With GGA-PBEsol, we obtain for In4Sn2GaBi (P-4m2) a density of 7.869 g/cm³, a mean distance to the nearest neighbour of 3.190 Å, a lattice constant a of 5.100 Å, a lattice constant c of 7.913 Å, a mean distance from In to its 12 nearest neighbours of 3.355 Å and a mean distance from Sn to its 12 nearest neighbours of 3.355 Å.

With r²SCAN, we obtain for beta-quartz GeO2 a density of 3.527 g/cm³, a mean distance to the nearest neighbour of 1.731 Å, a lattice constant a of 5.373 Å, a lattice constant c of 5.910 Å and a mean distance from Ge to its 4 nearest neighbours of 1.731 Å. Experimentally, GeO2 (phase not stated) has a density of 4.28 g/cm³.

Calculations on MoFeCo3 (P1) with r²SCAN yield a density of 9.098 g/cm³, a mean distance to the nearest neighbour of 2.476 Å, a mean distance from Fe to its 14 nearest neighbours of 2.705 Å and a mean distance from Co to its 14 nearest neighbours of 2.704 Å.

With r2SCAN+D3(BJ), we obtain for HfZrH4S4 (C2/m, No. 12) a density of 3.482 g/cm³, a mean distance to the nearest neighbour of 1.822 Å, a lattice constant a of 17.67 Å, a lattice constant b of 3.650 Å, a lattice constant c of 6.316 Å and a β of the conventional cell of 109.8 °.

With HSE, we obtain for Sn4Hg2SeS2Te3 (Pm, No. 6) a density of 6.399 g/cm³, a mean distance to the nearest neighbour of 2.726 Å, a lattice constant a of 7.638 Å, a lattice constant b of 4.390 Å, a lattice constant c of 11.13 Å and a β of the conventional cell of 102.8 °.

With r2SCAN+rVV10, we obtain for Re3S3Se2Te (Cm, No. 8) a density of 8.613 g/cm³, a mean distance to the nearest neighbour of 2.445 Å, a lattice constant a of 17.36 Å, a lattice constant b of 3.228 Å, a lattice constant c of 6.702 Å and a β of the conventional cell of 105.1 °.

Calculations on CmCd3O4 (Pm-3m, No. 221) with GGA-PBEsol yield a density of 9.605 g/cm³, a mean distance to the nearest neighbour of 2.411 Å, a lattice constant a of 4.821 Å, a mean distance from Cm to its 6 nearest neighbours of 2.411 Å and a mean distance from Cd to its 6 nearest neighbours of 2.411 Å.

With HSE, we obtain for SrPbPt2F12 (R-3m, No. 166) a density of 6.872 g/cm³, a mean distance to the nearest neighbour of 2.036 Å, a lattice constant a of 7.329 Å, a lattice constant c of 14.23 Å, a mean distance from Pb to its 12 nearest neighbours of 2.770 Å and a mean distance from Sr to its 12 nearest neighbours of 2.733 Å.

Calculations on Pd2Pt8Ag (C2/m, No. 12) with r²SCAN yield a density of 18.48 g/cm³, a mean distance to the nearest neighbour of 2.757 Å, a lattice constant a of 14.31 Å, a lattice constant b of 3.918 Å, a lattice constant c of 6.243 Å and a β of the conventional cell of 104.9 °.

With r²SCAN, we obtain for PbCd3Se3S (Cm) a density of 5.850 g/cm³, a mean distance to the nearest neighbour of 2.630 Å, a lattice constant a of 15.43 Å, a lattice constant b of 4.391 Å, a lattice constant c of 7.191 Å and a β of the conventional cell of 108.6 °.

Calculations on La4Zn4AlIn3 (Pm) with r²SCAN yield a density of 6.618 g/cm³, a mean distance to the nearest neighbour of 2.872 Å, a lattice constant a of 7.811 Å, a lattice constant b of 4.764 Å, a lattice constant c of 8.016 Å and a β of the conventional cell of 90.46 °.

Calculations on Zr3TiNi8 (Immm, No. 71) with r²SCAN yield a density of 7.989 g/cm³, a mean distance to the nearest neighbour of 2.562 Å, a lattice constant a of 4.520 Å, a lattice constant b of 8.032 Å, a lattice constant c of 9.059 Å and a mean distance from Ti to its 10 nearest neighbours of 2.591 Å.

With r²SCAN, we obtain for ZrPdPtSi2 (I-4m2) a density of 9.347 g/cm³, a mean distance to the nearest neighbour of 2.484 Å, a mean distance from Pt to its 4 nearest neighbours of 2.426 Å and a mean distance from Pd to its 4 nearest neighbours of 2.426 Å.

With GGA-PBEsol, we obtain for RbNaCdSe2 (Cccm, No. 66) a density of 4.294 g/cm³, a mean distance to the nearest neighbour of 2.916 Å, a lattice constant a of 6.455 Å, a lattice constant b of 14.20 Å, a lattice constant c of 6.394 Å and a mean distance from Se to its 4 nearest neighbours of 2.782 Å.

With r²SCAN, we obtain for HfMoZr6O16 (I222, No. 23) a density of 5.282 g/cm³, a mean distance to the nearest neighbour of 2.053 Å, a lattice constant a of 5.657 Å, a lattice constant b of 10.55 Å, a lattice constant c of 11.36 Å and a mean distance from Hf to its 6 nearest neighbours of 2.077 Å.

With HSE, we obtain for MgHgZn6S4Se4 (Fmm2, No. 42) a density of 4.883 g/cm³, a mean distance to the nearest neighbour of 2.421 Å, a lattice constant a of 7.950 Å, a lattice constant b of 7.983 Å, a lattice constant c of 22.75 Å and a mean distance from Hg to its 4 nearest neighbours of 2.596 Å.

With r²SCAN, we obtain for Pt4TiPd3Si2Ge2 (I4mm, No. 107) a density of 11.96 g/cm³, a mean distance to the nearest neighbour of 2.397 Å, a lattice constant a of 5.435 Å, a lattice constant c of 12.68 Å, a mean distance from Pd to its nearest neighbour of 2.334 Å and a mean distance from Ti to its nearest neighbour of 2.457 Å.

With r²SCAN, we obtain for WS3 (P6/mmm, No. 191) a density of 4.216 g/cm³, a mean distance to the nearest neighbour of 2.334 Å, a lattice constant a of 9.062 Å, a lattice constant c of 4.652 Å and a mean distance from S to its 2 nearest neighbours of 2.337 Å.

Calculations on Al5Ga3Ge4O20 (P1, No. 1) with r²SCAN yield a density of 4.238 g/cm³, a mean distance to the nearest neighbour of 1.789 Å, a lattice constant a of 5.753 Å, a lattice constant b of 7.997 Å, a lattice constant c of 8.130 Å and a mean distance from Ga to its 5 nearest neighbours of 1.956 Å.

With r²SCAN, we obtain for Ba6ZrO8 (Fm-3m, No. 225) a density of 5.542 g/cm³, a mean distance to the nearest neighbour of 2.445 Å, a lattice constant a of 10.77 Å and a mean distance from Ba to its 6 nearest neighbours of 2.728 Å.

With r2SCAN+D3(BJ), we obtain for Li2IrBr5Cl (P1, No. 1) a density of 5.051 g/cm³, a mean distance to the nearest neighbour of 2.451 Å, a lattice constant a of 6.423 Å, a lattice constant b of 6.425 Å, a lattice constant c of 6.930 Å and a mean distance from Cl to its 3 nearest neighbours of 2.433 Å.

Calculations on LaYBiSc3O9 (Cm, No. 8) with r²SCAN yield a density of 5.957 g/cm³, a mean distance to the nearest neighbour of 2.153 Å, a lattice constant a of 13.83 Å, a lattice constant b of 3.400 Å, a lattice constant c of 8.604 Å and a β of the conventional cell of 99.48 °.

With r2SCAN+D3(BJ), we obtain for Mo2VSnS8 (Imm2, No. 44) a density of 4.517 g/cm³, a mean distance to the nearest neighbour of 2.418 Å, a lattice constant a of 3.270 Å, a lattice constant b of 24.34 Å, a lattice constant c of 5.708 Å and a mean distance from Mo to its 6 nearest neighbours of 2.428 Å.

Calculations on Y4Ga2Sn3Ge (Cm, No. 8) with r²SCAN yield a density of 6.246 g/cm³, a mean distance to the nearest neighbour of 2.906 Å, a lattice constant a of 7.868 Å, a lattice constant b of 8.867 Å, a lattice constant c of 7.879 Å and a β of the conventional cell of 116.7 °.

With r²SCAN, we obtain for ScAlTaNbO8 (Cm, No. 8) a density of 5.133 g/cm³, a mean distance to the nearest neighbour of 1.900 Å, a lattice constant a of 12.51 Å, a lattice constant b of 3.846 Å, a lattice constant c of 6.670 Å and a β of the conventional cell of 107.1 °.

With GGA-PBEsol, we obtain for Mn2FeCoAl2 (P4mm, No. 99) a density of 6.792 g/cm³, a mean distance to the nearest neighbour of 2.400 Å, a mean distance from Fe to its 8 nearest neighbours of 2.449 Å and a mean distance from Co to its 8 nearest neighbours of 2.425 Å.

With HSE, we obtain for Na2CdSiS4 (I-42m) a density of 3.105 g/cm³, a mean distance to the nearest neighbour of 2.405 Å, a lattice constant a of 7.222 Å, a lattice constant c of 6.454 Å and a mean distance from S to its nearest neighbour of 2.138 Å.

Calculations on NiMo3Al2B4 (Cm, No. 8) with r²SCAN yield a density of 6.835 g/cm³, a mean distance to the nearest neighbour of 2.086 Å, a lattice constant a of 6.000 Å, a lattice constant b of 6.302 Å, a lattice constant c of 5.899 Å and a β of the conventional cell of 104.8 °.

With r2SCAN+D3(BJ), we obtain for Bi5SbTe2S7 (Cm) a density of 6.537 g/cm³, a mean distance to the nearest neighbour of 2.769 Å, a lattice constant a of 21.17 Å, a lattice constant b of 4.077 Å, a lattice constant c of 9.953 Å and a β of the conventional cell of 103.2 °.

With r²SCAN, we obtain for Pt4CuAg3Bi8 (P-3m1, No. 164) a density of 12.27 g/cm³, a mean distance to the nearest neighbour of 2.813 Å, a lattice constant a of 8.891 Å, a lattice constant c of 5.611 Å, a mean distance from Ag to its 8 nearest neighbours of 2.968 Å and a mean distance from Cu to its 8 nearest neighbours of 2.916 Å.

With GGA-PBEsol, we obtain for Fe5Ge3 (Im-3m, No. 229) a density of 9.166 g/cm³, a mean distance to the nearest neighbour of 2.445 Å, a lattice constant a of 5.648 Å and a mean distance from Ge to its 8 nearest neighbours of 2.445 Å.

With r²SCAN, we obtain for Ni9Hf4Ti5 (P31m, No. 157) a density of 9.457 g/cm³, a mean distance to the nearest neighbour of 2.499 Å, a lattice constant a of 7.307 Å, a lattice constant c of 5.627 Å, a mean distance from Ti to its 7 nearest neighbours of 2.580 Å and a mean distance from Hf to its 7 nearest neighbours of 2.699 Å.